ReMoS4 [#12] by PBE+D3(BJ) → mean spacing of the layers 6.031 Å
Sb4Se3Te3 [#6] by PBE+D3(BJ) → mean spacing of the layers 9.698 Å
CrBr2 [#12] by PBE+D3(BJ) (remark: not the ground state) → mean spacing of the layers 6.136 Å
SnGeBi4Te8 [#12] by rev-vdW-DF2 → mean spacing of the layers 13.85 Å
In4Se3S [#8] by PBE+D3(BJ) → mean spacing of the layers 8.256 Å
Mo2Te3S [#8] by r2SCAN+rVV10 → mean spacing of the layers 7.008 Å
Sn2HfSe6 [#12] by PBE+D3(BJ) → mean spacing of the layers 6.057 Å
VSnSe4 [P2/m] by PBE+D3(BJ) → mean spacing of the layers 5.682 Å
Al2In2Se3Te3 [#6] by PBE+D3(BJ) → mean spacing of the layers 9.779 Å
SnHfSe4 [#10] by PBE+D3(BJ) → mean spacing of the layers 6.010 Å
InBiSb2Te6 [#8] by PBE+D3(BJ) → mean spacing of the layers 9.919 Å
ZrHfSe2Te2 [#10] by PBE+D3(BJ) → mean spacing of the layers 6.404 Å
MgCdI4 [C2/m] by PBE+D3(BJ) → mean spacing of the layers 6.833 Å
MnP2GeSe6 [#5] by rev-vdW-DF2 → mean spacing of the layers 6.705 Å
MoSSe [#8] by r2SCAN+D3(BJ) → mean spacing of the layers 6.352 Å
Sn2TiZrS8 [#3] by PBE+D3(BJ) → mean spacing of the layers 5.741 Å